Calculated properties

Crystal	Symmetry	System	Method	Result
Ba2AuGa5	Cmcm, #63	-	DFT-r2SCAN	per-atom electron population of the occupied Ga(4p) states 2.4; normalized first moment of the occupied Ga 4p projected density of states about E_F -2.64 eV
Li2BaMg2Ge2	R-3m, #166	-	DFT-r2SCAN	mean atoms-in-molecules (AIM) basin volume for Li 3.9 Å3; mean atoms-in-molecules (AIM) basin volume for Ba 31.3 Å3; mean atoms-in-molecules (AIM) basin volume for Mg 8.0 Å3; mean atoms-in-molecules (AIM) basin volume for Ge 52.2 Å3
Ba6IrAu3	P21/c, #14	193Ir Mössbauer spectrum	DFT-r2SCAN	δ(Ir) relative to metallic Ir 3.24 mm/s
Sc2Pd3Ge2	C2/m, #12	-	DFT-r2SCAN	NN Ge–Ge separation 2.47 angstrom; closest Pd–Ge contact distance 2.48 angstrom; closest Sc–Ge contact distance 2.72 angstrom